Calculated properties

Calculations on the (331) surface of Pd2ZrIn (Fm-3m) with r2SCAN yield a surface formation energy of 1.54 J/m².
With RPBE, we obtain for the (1 1 0) facet of monoclinic Ni5B2 (C2/c) (spin polarization neglected) a surface formation energy of 2.13 J/m².
With r2SCAN, we obtain for the (1 0 1) facet of triclinic Hf7SiO16 (P1) a surface formation energy of 1.26 J/m².
Calculations on the (0 0 1) facet of orthorhombic Ba5Bi2O2 (Pnma) with r2SCAN yield a surface formation energy of 0.46 J/m².
Calculations on the (1 0 0) facet of orthorhombic ordered CdTe0.5S0.5 (Pna2_1) with r2SCAN+rVV10 yield a surface formation energy of 0.41 J/m².
With r2SCAN, we obtain for the (10-10) facet of hexagonal TiNbGa (P6_3/mmc) a surface formation energy of 2.40 J/m².
With r2SCAN, we obtain for the (11-21) surface of Ca3Ga3Ge2TaO14 (P321) a surface formation energy of 1.07 J/m².
With r2SCAN, we obtain for the (0 1 1) facet of orthorhombic Y3Cu2Ga9 (Immm) a surface formation energy of 1.04 J/m².
With r2SCAN, we obtain for the (01-12) facet of rhombohedral CaPb(BO3)2 (R-3) a surface formation energy of 0.83 J/m².
With r2SCAN, we obtain for the (11-23) facet of rhombohedral BaMgO2 (R-3m) (terminated at a different atomic plane) (remark: may be polar) a surface formation energy of 0.37 J/m².
With r2SCAN, we obtain for the (001) surface of La3BiCu2O8 (P4mm) a surface formation energy of 0.60 J/m².
With r2SCAN, we obtain for the (201) surface of Bi8MnAl7(BO3)16 (C2) a surface formation energy of 0.92 J/m².
Calculations on the (1 1 0) facet of monoclinic AgGaSeS (Cc) with r2SCAN yield a surface formation energy of 0.39 J/m².
Calculations on the (10-12) surface of Ti2GaN (P63/mmc) with r2SCAN+rVV10 yield a surface formation energy of 2.41 J/m².
With r2SCAN, we obtain for the (10-14) facet of rhombohedral Mg2BiN (R-3m) a surface formation energy of 0.69 J/m².
Calculations on the (10-10) facet of InN with r2SCAN+rVV10 yield a surface formation energy of 1.64 J/m².